DFT results

Crystal	Case	Functional	Shortest bond from adsorbate O to surface Hf [Å]	Largest change in O-O bond length on adsorption [Å]
O2 on the monoclinic HfO2(-111) facet, hydroxylated with 2.3 terminal and 2.3 bridging OH per nm² and carrying 2.3 H2O per nm²	coverage 0.76 per nm², intact	r²SCAN+rVV10	2.82	0.000